Relaxed structures from a DFT study of the aqueous equilibrium [Ga(C3H4N2)2(H2O)4]³⁺ ⇌ [Ga(C3H4N2)2(OH)(H2O)3]²⁺ + H⁺; ligand, in any protonation state: pyrazole

They can include metastable forms and fragments. Learned potentials proposed many of the starting structures.

A dissolved species (6 C, 1 Ga, 15 H, 4 N and 4 O atoms, charge +2, singlet), relaxed in B3LYP-D4 in a continuum of water:
30
pbc="F F F"
Ga -0.931 0.57 0.098
C 0.486 -3.203 1.152
C 0.187 -3.521 -0.17
C -0.347 -2.346 -0.715
N -0.371 -1.381 0.219
N 0.138 -1.92 1.342
H 0.915 -3.791 1.962
H 0.337 -4.474 -0.67
H -0.708 -2.144 -1.72
C 2.505 2.607 -0.971
C 3.116 1.355 -0.989
C 2.103 0.449 -0.645
N 0.957 1.112 -0.432
N 1.219 2.415 -0.633
H 2.889 3.605 -1.172
H 4.154 1.131 -1.222
H 2.14 -0.634 -0.542
O -1.561 2.33 0.008
O -0.483 0.665 2.157
O -2.82 -0.113 0.705
O -1.45 0.235 -1.88
H -1.687 2.707 0.89
H -1.26 0.767 2.733
H -2.374 -0.036 -2.02
H -3.544 0.503 0.498
H 0.211 -1.348 2.183
H 0.453 3.083 -0.519
H 0.141 1.365 2.416
H -3.106 -0.989 0.395
H -1.307 1.003 -2.459

A dissolved species (6 C, 1 Ga, 13 H, 4 N and 3 O atoms, charge +2, singlet), relaxed in B3LYP-D4 in a continuum of water:
27
pbc="F F F"
Ga 0.669 -0.346 -0.847
C 1.918 0.924 2.867
C 0.69 0.395 3.263
C 0.106 -0.089 2.089
N 0.93 0.133 1.048
N 2.023 0.747 1.542
H 2.714 1.409 3.428
H 0.278 0.366 4.268
H -0.853 -0.58 1.938
C -3.413 -1 -0.981
C -3.508 0.318 -0.537
C -2.184 0.76 -0.423
N -1.345 -0.227 -0.775
N -2.107 -1.285 -1.11
H -4.173 -1.744 -1.212
H -4.415 0.878 -0.325
H -1.79 1.723 -0.105
O 0.675 1.323 -1.918
O 2.767 -0.201 -1.023
O 0.587 -2.047 -1.507
H 3.114 -0.015 -1.914
H 1.457 -2.433 -1.683
H 1.496 1.7 -2.279
H 2.794 1 0.923
H -1.657 -2.148 -1.418
H -0.018 1.432 -2.594
H 3.245 -0.992 -0.715

A dissolved species (6 C, 1 Ga, 15 H, 4 N and 4 O atoms, charge +2, singlet), relaxed in B3LYP-D4 in a continuum of water:
30
pbc="F F F"
Ga 0.097 -0.091 0.977
C -3.398 0.712 -1.039
C -2.809 1.928 -1.382
C -1.55 1.912 -0.764
N -1.393 0.762 -0.093
N -2.519 0.049 -0.271
H -4.367 0.281 -1.283
H -3.235 2.717 -1.997
H -0.758 2.655 -0.77
C 2.706 -1.828 -1.78
C 1.75 -1.416 -2.705
C 0.77 -0.759 -1.947
N 1.111 -0.775 -0.65
N 2.285 -1.427 -0.568
H 3.642 -2.37 -1.895
H 1.763 -1.569 -3.781
H -0.153 -0.282 -2.267
O 1.722 -0.693 2.144
O 1.167 1.679 0.768
O -0.903 -1.611 1.422
O -0.605 0.918 2.679
H -2.586 -0.869 0.176
H 2.731 -1.55 0.341
H 2.238 -0.005 2.598
H 1.499 -1.365 2.812
H 1.129 2.277 1.535
H 2.105 1.607 0.521
H -0.61 -2.385 0.921
H -0.255 0.58 3.522
H -1.573 0.919 2.776

A dissolved species (6 C, 1 Ga, 15 H, 4 N and 4 O atoms, charge +2, singlet), relaxed in B3LYP-D4 in a continuum of water:
30
pbc="F F F"
Ga -0.701 -0.638 -0.304
C 2.784 0.262 -2.292
C 2.253 1.541 -2.454
C 0.987 1.489 -1.853
N 0.77 0.26 -1.362
N 1.868 -0.468 -1.636
H 3.735 -0.172 -2.594
H 2.721 2.392 -2.94
H 0.231 2.262 -1.744
C -0.111 0.428 3.688
C 1.041 1.032 3.192
C 1.009 0.798 1.81
N -0.092 0.098 1.493
N -0.756 -0.117 2.643
H -0.513 0.348 4.696
H 1.8 1.569 3.755
H 1.713 1.095 1.037
O -1.822 1.1 -0.519
O -2.396 -1.381 0.669
O 0.144 -2.31 -0.293
O -1.701 -1.112 -2.081
H 1.885 -1.446 -1.337
H -1.634 -0.637 2.628
H -2.571 1.035 -1.136
H -2.167 1.509 0.293
H -2.474 -2.35 0.631
H -3.26 -1.02 0.405
H 0.496 -2.522 0.583
H -1.16 -1.04 -2.887
H -2.077 -2.009 -2.093

A dissolved species with 12 outer waters (6 C, 1 Ga, 39 H, 4 N and 16 O atoms, charge +2, singlet), relaxed in B3LYP-D4 in a continuum of water:
66
pbc="F F F"
Ga 0.879 0.705 0.199
C 4.985 1.604 0.178
C 4.724 1.978 -1.139
C 3.355 1.732 -1.316
N 2.828 1.241 -0.184
N 3.831 1.168 0.71
H 5.9 1.616 0.766
H 5.427 2.374 -1.866
H 2.728 1.88 -2.192
C 0.035 2.96 3.631
C 1.073 3.777 3.191
C 1.515 3.188 1.996
N 0.794 2.091 1.733
N -0.094 1.968 2.731
H -0.613 3.013 4.503
H 1.454 4.674 3.67
H 2.307 3.502 1.319
O 0.243 2.185 -1.045
O -1.053 0.295 0.619
O 1.421 -0.763 1.331
O 0.964 -0.439 -1.486
H 3.656 0.831 1.679
H -0.777 1.211 2.701
H -0.403 1.904 -1.749
H -0.232 2.914 -0.557
H -1.357 -0.655 0.644
H -1.791 0.862 0.248
H 0.653 -1.168 1.76
H 0.22 -0.616 -2.125
H 1.413 -1.302 -1.313
O -1.917 -2.207 0.711
H -2.178 -2.522 1.589
H -1.314 -2.901 0.326
O -0.863 -1.014 -3.35
H -0.408 -1.105 -4.201
H -1.266 -1.907 -3.154
O -1.708 1.489 -2.781
H -1.828 2.016 -3.586
H -1.519 0.564 -3.078
O -0.317 -3.969 -0.521
H 0.603 -3.613 -0.49
H -0.28 -4.884 -0.154
O -1.351 4.005 0.125
H -2.091 3.357 0.111
H -1.2 4.208 1.061
O -5.33 0.435 -0.146
H -4.882 -0.377 -0.484
H -5.584 0.223 0.766
O 2.078 -2.64 -0.395
H 1.971 -2.011 0.379
H 3.007 -2.912 -0.421
O -3.737 -1.56 -1.244
H -3.245 -0.899 -1.756
H -3.135 -1.78 -0.492
O -0.344 -6.526 0.505
H 0.074 -7.184 -0.074
H 0.129 -6.612 1.348
O -1.941 -3.374 -2.673
H -2.727 -2.997 -2.233
H -1.351 -3.651 -1.932
O -2.966 1.832 -0.371
H -2.724 1.727 -1.319
H -3.858 1.422 -0.258
O 3.089 0.109 3.207
H 2.377 -0.268 2.617
H 2.649 0.795 3.732
